First-principles data

| Formula | Symmetry | Case | Theory | Result | observed |
|---|---|---|---|---|---|
| zinc-blende ZnSe | F-43m | start: r²SCAN | GW (G0W0 from r²SCAN) | calculated band gap 2.78 eV | band gap 2.58 eV (sphalerite, at Γ) |
| AlN | F-43m | - | r2SCAN | net magnetic moment μ 0.00 Bohr magnetons per atom | - |
| In2GaP3 | #44 | gap: 1.545, wavelength: 589 | r2SCAN | linear absorption coefficient at a wavelength of 589 nm 3.74 per μm; calculated Kane parameter Ep for the transition across the lowest direct bandgap 4.24 eV | - |
| POCl2F | #12 | - | r²SCAN+rVV10 | heat of formation -1.71 eV/atom | - |
| Pb | Fm-3m | mu star: 0.09 | isotropic Eliashberg theory in PBEsol with spin-orbit coupling | superconducting temperature by isotropic Eliashberg theory with spin-orbit coupling 7.9 K; superconducting gap with spin-orbit coupling 1.58 meV | - |
| SrLaNiFeO6 | R3 | - | r2SCAN | heat of formation -2.39 eV/atom | - |
| MgZn2O3 | #160 | gap: name QSGW with the vertex gap 4.593 direct_gap 4.593, wavelength: 222 | r2SCAN | linear absorption coefficient at a wavelength of 222 nm 15.46 per μm; calculated Kane parameter Ep for the transition across the lowest direct bandgap 3.09 eV | - |
| beta-Sn | #141 | resistance: 4, gap: 0.67 | scqubits | limiting temperature of the qubit 0.48 K; common logarithm of the relaxation time in μs that quasiparticles allow at 0.5 K 1.7 | - |